First-principles data

rev-vdW-DF2 predicts that the overall reaction 5 TiF4(g) + 13 SiH3CH3(g) → Ti5Si3(s) + 10 SiH2F2(g) + 3 H2(g) + 13 CH4(g) (remark: this method missed its lab check, putting depositions too far uphill) has a ΔE_elec of reaction of -6.22 eV, a Gibbs free energy of reaction at 200 °C and 1 bar partial pressure of each gas of -9.07 eV, a Gibbs free energy of reaction at 300 °C and 1 bar partial pressure of each gas of -9.80 eV and a Gibbs free energy of reaction at 400 °C and 1 bar partial pressure of each gas of -10.54 eV.
RPBE//rev-vdW-DF2 gives the reaction Co(iPr-amd)2(g) + 24 N2O(g) → Co(s) + 12 CO2(g) + 4 HCN(g) + 15 H2(g) + 24 N2(g) (iPr-amd: N,N'-diisopropylacetamidinate) (remark: this method missed its lab check, putting depositions too far uphill) a ΔE_elec of reaction of -47.54 eV, a Gibbs free energy of reaction at 200 °C and 1 bar partial pressure of each gas of -71.89 eV, a Gibbs free energy of reaction at 300 °C and 1 bar partial pressure of each gas of -76.05 eV and a Gibbs free energy of reaction at 400 °C and 1 bar partial pressure of each gas of -80.29 eV.
RPBE//rev-vdW-DF2 gives the reaction HfCpCl3(g) + 3 SiH2Cl2(g) → HfSi(s) + CpH(g) + 2 SiHCl3(g) + 3 HCl(g) (remark: this method missed its lab check, putting depositions too far uphill) a ΔE_elec of reaction of 3.67 eV, a Gibbs free energy of reaction at 200 °C and 1 bar partial pressure of each gas of 2.57 eV, a Gibbs free energy of reaction at 300 °C and 1 bar partial pressure of each gas of 2.35 eV and a Gibbs free energy of reaction at 400 °C and 1 bar partial pressure of each gas of 2.13 eV.
optB88-vdW//rev-vdW-DF2 gives the reaction NiCp(NO)(g) + 2 Al(CH3)3(g) + H2(g) → NiAl(s) + AlCp(g) + CO(g) + 1/2 N2(g) + 5 CH4(g) (remark: this method missed its lab check, putting depositions too far uphill) a ΔE_elec of reaction of -4.09 eV, a Gibbs free energy of reaction at 200 °C and 1 bar partial pressure of each gas of -5.67 eV, a Gibbs free energy of reaction at 300 °C and 1 bar partial pressure of each gas of -6.02 eV and a Gibbs free energy of reaction at 400 °C and 1 bar partial pressure of each gas of -6.35 eV.
rev-vdW-DF2 gives the reaction 3 Mo((CH3)3CN)2(N(CH3)2)2(g) + SiHCl3(g) → Mo3Si(s) + 6 CH3C(CH2)CH3(g) + 6 CH3NCH2(g) + 5 H2(g) + 3 N2(g) + 3 HCl(g) (remark: this method missed its lab check, putting depositions too far uphill) a ΔE_elec of reaction of 12.88 eV, a Gibbs free energy of reaction at 200 °C and 1 bar partial pressure of each gas of -2.76 eV, a Gibbs free energy of reaction at 300 °C and 1 bar partial pressure of each gas of -5.55 eV and a Gibbs free energy of reaction at 400 °C and 1 bar partial pressure of each gas of -8.34 eV.
rev-vdW-DF2 predicts that the reaction Ir(acac)3(g) + 9 H2O(g) → Ir(s) + 15 CO(g) + 39/2 H2(g) (acac: acetylacetonate) (remark: this method missed its lab check, putting depositions too far uphill) has a ΔE_elec of reaction of 23.99 eV, a Gibbs free energy of reaction at 200 °C and 1 bar partial pressure of each gas of 3.31 eV, a Gibbs free energy of reaction at 300 °C and 1 bar partial pressure of each gas of -0.04 eV and a Gibbs free energy of reaction at 400 °C and 1 bar partial pressure of each gas of -3.41 eV.
r²SCAN+rVV10//rev-vdW-DF2 gives the reaction Ni(iPr-amd)2(g) + 2 SiH4(g) → NiSi2(s) + 2 CH3CH(CH3)NCHCH3(g) + 2 CH3CHCH2(g) + H2(g) + 2 NH3(g) (iPr-amd: N,N'-diisopropylacetamidinate) (remark: this method missed its lab check, putting depositions too far uphill) a ΔE_elec of reaction of -1.69 eV, a Gibbs free energy of reaction at 200 °C and 1 bar partial pressure of each gas of -4.81 eV, a Gibbs free energy of reaction at 300 °C and 1 bar partial pressure of each gas of -5.48 eV and a Gibbs free energy of reaction at 400 °C and 1 bar partial pressure of each gas of -6.15 eV.
RPBE//rev-vdW-DF2 gives the reaction Rh(C2H4)2(acac)(g) + 47/4 O2(g) → Rh(s) + 9 CO2(g) + 15/2 H2O(g) (acac: acetylacetonate) (remark: this method missed its lab check, putting depositions too far uphill) a ΔE_elec of reaction of -48.58 eV, a Gibbs free energy of reaction at 200 °C and 1 bar partial pressure of each gas of -50.57 eV, a Gibbs free energy of reaction at 300 °C and 1 bar partial pressure of each gas of -51.03 eV and a Gibbs free energy of reaction at 400 °C and 1 bar partial pressure of each gas of -51.49 eV.
r²SCAN+rVV10//rev-vdW-DF2 gives the reaction 2 Ni(acac)2(g) + 13/2 [AlH(CH3)2]2(g) → Ni2Al3(s) + 4 Al(acac)(CH3)2(g) + 6 Al(CH3)3(g) + 13/2 H2(g) (acac: acetylacetonate) (remark: this method missed its lab check, putting depositions too far uphill) a ΔE_elec of reaction of -7.52 eV, a Gibbs free energy of reaction at 200 °C and 1 bar partial pressure of each gas of -13.14 eV, a Gibbs free energy of reaction at 300 °C and 1 bar partial pressure of each gas of -14.21 eV and a Gibbs free energy of reaction at 400 °C and 1 bar partial pressure of each gas of -15.30 eV.
RPBE//rev-vdW-DF2 gives the reaction NiCp(NO)(g) + 5/2 H2(g) → Ni(s) + 5/2 C2H4(g) + NO(g) (remark: this method missed its lab check, putting depositions too far uphill) a ΔE_elec of reaction of 0.56 eV, a Gibbs free energy of reaction at 200 °C and 1 bar partial pressure of each gas of 0.42 eV, a Gibbs free energy of reaction at 300 °C and 1 bar partial pressure of each gas of 0.32 eV and a Gibbs free energy of reaction at 400 °C and 1 bar partial pressure of each gas of 0.24 eV.
r²SCAN+rVV10//rev-vdW-DF2 predicts that the reaction of WOF4(g) with 2 H2O(g) to give W(s), 3/2 O2(g) and 4 HF(g) (remark: this method missed its lab check, putting depositions too far uphill) has a ΔE_elec of reaction of 9.54 eV, a Gibbs free energy of reaction at 200 °C and 1 bar partial pressure of each gas of 7.81 eV, a Gibbs free energy of reaction at 300 °C and 1 bar partial pressure of each gas of 7.48 eV and a Gibbs free energy of reaction at 400 °C and 1 bar partial pressure of each gas of 7.15 eV.
r²SCAN+rVV10//rev-vdW-DF2 predicts that the reaction Ti(N(CH3)2)4(g) + Si2H6(g) → TiSi2(s) + 2 HN(CH3)2(g) + 2 CH3NCH2(g) + 3 H2(g) (remark: this method missed its lab check, putting depositions too far uphill) has a ΔE_elec of reaction of 2.37 eV, a Gibbs free energy of reaction at 200 °C and 1 bar partial pressure of each gas of -0.89 eV, a Gibbs free energy of reaction at 300 °C and 1 bar partial pressure of each gas of -1.52 eV and a Gibbs free energy of reaction at 400 °C and 1 bar partial pressure of each gas of -2.14 eV.
r²SCAN+rVV10//rev-vdW-DF2 predicts that the reaction Cu(hfac)(vtms)(g) + [Al(N(CH3)2)3]2(g) → CuAl(s) + Al(N(CH3)2)2(hfac)(g) + vtms(g) + 2 HN(CH3)2(g) + 2 CH3NCH2(g) (hfac: hexafluoroacetylacetonate, vtms: vinyltrimethylsilane, SiC5H12) (remark: this method missed its lab check, putting depositions too far uphill) has a ΔE_elec of reaction of 3.27 eV, a Gibbs free energy of reaction at 200 °C and 1 bar partial pressure of each gas of -0.36 eV, a Gibbs free energy of reaction at 300 °C and 1 bar partial pressure of each gas of -1.06 eV and a Gibbs free energy of reaction at 400 °C and 1 bar partial pressure of each gas of -1.75 eV.
r²SCAN+rVV10//rev-vdW-DF2 gives the reaction Ru(tmm)(CO)3(g) + 4 H2O(g) → Ru(s) + 7 CO(g) + 7 H2(g) (tmm: trimethylenemethane) (remark: this method missed its lab check, putting depositions too far uphill) a ΔE_elec of reaction of 9.95 eV, a Gibbs free energy of reaction at 200 °C and 1 bar partial pressure of each gas of 2.56 eV, a Gibbs free energy of reaction at 300 °C and 1 bar partial pressure of each gas of 1.35 eV and a Gibbs free energy of reaction at 400 °C and 1 bar partial pressure of each gas of 0.14 eV.
optB88-vdW//rev-vdW-DF2 gives the reaction 3/2 Al(C2H5)3(g) + IrCl(CO)3(g) → IrAl(s) + 1/2 Al(C2H5)Cl2(g) + 2 C2H4(g) + 2 C2H6(g) + 3 CO(g) (remark: this method missed its lab check, putting depositions too far uphill) a ΔE_elec of reaction of -0.67 eV, a Gibbs free energy of reaction at 200 °C and 1 bar partial pressure of each gas of -3.95 eV, a Gibbs free energy of reaction at 300 °C and 1 bar partial pressure of each gas of -4.58 eV and a Gibbs free energy of reaction at 400 °C and 1 bar partial pressure of each gas of -5.20 eV.
rev-vdW-DF2 predicts that the reaction Mo((CH3)3CN)2Cl2(g) + 1/2 Si2H6(g) → Mo(s) + 2 CH3C(CH2)CH3(g) + SiCl2(g) + 5/2 H2(g) + N2(g) (remark: this method missed its lab check, putting depositions too far uphill) has a ΔE_elec of reaction of 2.69 eV, a Gibbs free energy of reaction at 200 °C and 1 bar partial pressure of each gas of -1.24 eV, a Gibbs free energy of reaction at 300 °C and 1 bar partial pressure of each gas of -1.94 eV and a Gibbs free energy of reaction at 400 °C and 1 bar partial pressure of each gas of -2.65 eV.
r²SCAN+rVV10//rev-vdW-DF2 predicts that the overall reaction MoO2Cl2(g) + 5/2 SiH4(g) -> MoSi2(s) + 1/2 SiCl4(g) + 3 H2(g) + 2 H2O(g) (remark: this method missed its lab check, putting depositions too far uphill) has a ΔE_elec of reaction of -3.18 eV, a Gibbs free energy of reaction at 200 °C and 1 bar partial pressure of each gas of -3.82 eV, a Gibbs free energy of reaction at 300 °C and 1 bar partial pressure of each gas of -4.00 eV and a Gibbs free energy of reaction at 400 °C and 1 bar partial pressure of each gas of -4.18 eV.
optB88-vdW//rev-vdW-DF2 predicts that the reaction RuCp2(g) + 17/7 Al(CH3)3(g) → RuAl(s) + 10/7 Al(CH3)2Cp(g) + CpH(g) + 1/2 H2(g) + 16/7 CH4(g) (remark: this method missed its lab check, putting depositions too far uphill) has a ΔE_elec of reaction of -1.93 eV, a Gibbs free energy of reaction at 200 °C and 1 bar partial pressure of each gas of -2.71 eV, a Gibbs free energy of reaction at 300 °C and 1 bar partial pressure of each gas of -2.87 eV and a Gibbs free energy of reaction at 400 °C and 1 bar partial pressure of each gas of -3.02 eV.
optB88-vdW//rev-vdW-DF2 gives the reaction 5/3 Al(CH3CH(CH2)CH3)3(g) + Co(tmeda)Cl2(g) → CoAl(s) + 2/3 AlCl3(g) + tmeda(g) + 5 CH3C(CH2)CH3(g) + 5/2 H2(g) (tmeda: tetramethylethylenediamine) (remark: this method missed its lab check, putting depositions too far uphill) a ΔE_elec of reaction of 1.19 eV, a Gibbs free energy of reaction at 200 °C and 1 bar partial pressure of each gas of -4.12 eV, a Gibbs free energy of reaction at 300 °C and 1 bar partial pressure of each gas of -5.05 eV and a Gibbs free energy of reaction at 400 °C and 1 bar partial pressure of each gas of -5.99 eV.
RPBE//rev-vdW-DF2 predicts that the gas–solid reaction MoF5(g) + 5/4 N2H4(g) → MoN(s) + 3/4 N2(g) + 5 HF(g), written per MoF5 molecule (remark: this method missed its lab check, putting depositions too far uphill) has a ΔE_elec of reaction of -0.28 eV, a Gibbs free energy of reaction at 200 °C and 1 bar partial pressure of each gas of -2.57 eV, a Gibbs free energy of reaction at 300 °C and 1 bar partial pressure of each gas of -2.99 eV and a Gibbs free energy of reaction at 400 °C and 1 bar partial pressure of each gas of -3.41 eV.
r²SCAN+rVV10//rev-vdW-DF2 predicts that the reaction 2 Mo(N(CH3)2)4(g) + 8/3 (CH3)3CNH2(g) → Mo2N(s) + 8/3 CH3C(CH2)CH3(g) + 8 HN(CH3)2(g) + 5/6 N2(g) (remark: this method missed its lab check, putting depositions too far uphill) has a ΔE_elec of reaction of 0.02 eV, a Gibbs free energy of reaction at 200 °C and 1 bar partial pressure of each gas of -5.45 eV, a Gibbs free energy of reaction at 300 °C and 1 bar partial pressure of each gas of -6.52 eV and a Gibbs free energy of reaction at 400 °C and 1 bar partial pressure of each gas of -7.57 eV.
RPBE//rev-vdW-DF2 predicts that the reaction Pt(CH3)3Cp(g) + CH3CH(CH3)OH(g) → Pt(s) + CH3C(CH3)O(g) + 4 C2H2(g) + 4 H2(g) (remark: this method missed its lab check, putting depositions too far uphill) has a ΔE_elec of reaction of 8.65 eV, a Gibbs free energy of reaction at 200 °C and 1 bar partial pressure of each gas of 2.82 eV, a Gibbs free energy of reaction at 300 °C and 1 bar partial pressure of each gas of 1.84 eV and a Gibbs free energy of reaction at 400 °C and 1 bar partial pressure of each gas of 0.85 eV.
RPBE//rev-vdW-DF2 predicts that the reaction 1/2 [Cu(Me-amd)]2(g) + 1/2 Al(CH3)3(g) → Cu(s) + 1/2 Al(Me-amd)(CH3)2(g) + 1/2 HMe-amd(g) + 1/4 C2H4(g) (HMe-amd: N,N'-dimethylacetamidine, Me-amd: N,N'-dimethylacetamidinate) (remark: this method missed its lab check, putting depositions too far uphill) has a ΔE_elec of reaction of -0.98 eV, a Gibbs free energy of reaction at 200 °C and 1 bar partial pressure of each gas of -1.18 eV, a Gibbs free energy of reaction at 300 °C and 1 bar partial pressure of each gas of -1.23 eV and a Gibbs free energy of reaction at 400 °C and 1 bar partial pressure of each gas of -1.27 eV.
rev-vdW-DF2 gives the reaction Sc(N(CH3)2)3(g) + 3/2 Si2Cl6(g) → ScSi(s) + 2 SiCl4(g) + 3 CH3NCH2(g) + H2(g) + HCl(g) (remark: this method missed its lab check, putting depositions too far uphill) a ΔE_elec of reaction of 3.41 eV, a Gibbs free energy of reaction at 200 °C and 1 bar partial pressure of each gas of 0.03 eV, a Gibbs free energy of reaction at 300 °C and 1 bar partial pressure of each gas of -0.56 eV and a Gibbs free energy of reaction at 400 °C and 1 bar partial pressure of each gas of -1.16 eV.
rev-vdW-DF2 gives ZrF4(g) + (7/2) [AlI3]2(g) + (21/2) H2(g) ⟶ ZrAl3(s) + 4 AlF(g) + 21 HI(g) (remark: this method missed its lab check, putting depositions too far uphill) a ΔE_elec of reaction of 27.16 eV, a Gibbs free energy of reaction at 200 °C and 1 bar partial pressure of each gas of 19.05 eV, a Gibbs free energy of reaction at 300 °C and 1 bar partial pressure of each gas of 17.55 eV and a Gibbs free energy of reaction at 400 °C and 1 bar partial pressure of each gas of 16.07 eV.
rev-vdW-DF2 predicts that the reaction Ti(CH3)2Cp2(g) + (CH3)2NNH2(g) → TiN(s) + 2 CpH(g) + CH3NCH2(g) + CH3(g) + CH4(g) (remark: this method missed its lab check, putting depositions too far uphill) has a ΔE_elec of reaction of -0.26 eV, a Gibbs free energy of reaction at 200 °C and 1 bar partial pressure of each gas of -2.81 eV, a Gibbs free energy of reaction at 300 °C and 1 bar partial pressure of each gas of -3.27 eV and a Gibbs free energy of reaction at 400 °C and 1 bar partial pressure of each gas of -3.72 eV.
RPBE//rev-vdW-DF2 gives the reaction ZrCpCl3(g) + 3 SiH2I2(g) → ZrSi2(s) + CpH(g) + SiI4(g) + 3 HCl(g) + 2 HI(g) (remark: this method missed its lab check, putting depositions too far uphill) a ΔE_elec of reaction of 4.74 eV, a Gibbs free energy of reaction at 200 °C and 1 bar partial pressure of each gas of 3.09 eV, a Gibbs free energy of reaction at 300 °C and 1 bar partial pressure of each gas of 2.77 eV and a Gibbs free energy of reaction at 400 °C and 1 bar partial pressure of each gas of 2.45 eV.
r²SCAN+rVV10//rev-vdW-DF2 predicts that the reaction 0.3617 W(s) + H2O(g) → 0.02128 W17O47(s) + H2(g) (remark: not checked against measurements) has a ΔE_elec of reaction of -0.68 eV, a Gibbs free energy of reaction at 200 °C and 1 bar partial pressure of each gas of -0.66 eV, a Gibbs free energy of reaction at 300 °C and 1 bar partial pressure of each gas of -0.62 eV and a Gibbs free energy of reaction at 400 °C and 1 bar partial pressure of each gas of -0.59 eV.
RPBE//rev-vdW-DF2 predicts that the reaction 3 Hf(N(CH3)2)4(g) + 4 NH3(g) → Hf3N4(s) + 12 CH3NCH2(g) + 12 H2(g) (remark: this method missed its lab check, putting depositions too far uphill) has a ΔE_elec of reaction of 11.34 eV, a Gibbs free energy of reaction at 200 °C and 1 bar partial pressure of each gas of -2.35 eV, a Gibbs free energy of reaction at 300 °C and 1 bar partial pressure of each gas of -4.54 eV and a Gibbs free energy of reaction at 400 °C and 1 bar partial pressure of each gas of -6.75 eV.
optB88-vdW//rev-vdW-DF2 gives the reaction 29/2 ZrSi2(s) + Zr(CH3O)(MeCp)2(CH3)(g) → 1/2 ZrO2(s) + 15 ZrSi(s) + 14 SiC(s) + 10 H2(g) (remark: this method missed its lab check, putting depositions too far uphill) a ΔE_elec of reaction of -8.27 eV, a Gibbs free energy of reaction at 200 °C and 1 bar partial pressure of each gas of -14.05 eV, a Gibbs free energy of reaction at 300 °C and 1 bar partial pressure of each gas of -14.82 eV and a Gibbs free energy of reaction at 400 °C and 1 bar partial pressure of each gas of -15.59 eV.
rev-vdW-DF2 predicts that the reaction 73/5 CuAl(s) + Cu(P(CH3)3)(acac)(g) → 26/15 Cu9Al4(s) + 2/3 Al2O3(s) + 4/3 Al4C3(s) + AlP(s) + 4 CH4(g) (acac: acetylacetonate) (remark: this method missed its lab check, putting depositions too far uphill) has a ΔE_elec of reaction of -10.43 eV, a Gibbs free energy of reaction at 200 °C and 1 bar partial pressure of each gas of -11.94 eV, a Gibbs free energy of reaction at 300 °C and 1 bar partial pressure of each gas of -12.18 eV and a Gibbs free energy of reaction at 400 °C and 1 bar partial pressure of each gas of -12.42 eV.
r²SCAN+rVV10//rev-vdW-DF2 gives the reaction 9 Cu(acac)2(g) + 22 Al(CH3)3(g) → Cu9Al4(s) + 18 Al(acac)(CH3)2(g) + 30 CH3(g) (acac: acetylacetonate) (remark: this method missed its lab check, putting depositions too far uphill) a ΔE_elec of reaction of -1.58 eV, a Gibbs free energy of reaction at 200 °C and 1 bar partial pressure of each gas of -12.81 eV, a Gibbs free energy of reaction at 300 °C and 1 bar partial pressure of each gas of -14.72 eV and a Gibbs free energy of reaction at 400 °C and 1 bar partial pressure of each gas of -16.62 eV.